DFT-r2SCAN run on Ge (space group P63/mmc, no. 194), hexagonal-diamond structure, in tension along [10-10], other stresses relaxed finished: length of the most stretched Ge–Ge bond at 12.5% tensile strain = 2.648 angstrom, length of the most stretched Ge–Ge bond at 15% tensile strain = 2.693 angstrom, length of the most stretched Ge–Ge bond at 17.5% tensile strain = 2.739 angstrom, length of the most stretched Ge–Ge bond at 20% tensile strain = 2.785 angstrom, length of the most stretched Ge–Ge bond at 22.5% tensile strain = 2.827 angstrom, length of the most stretched Ge–Ge bond at 25% tensile strain = 2.870 angstrom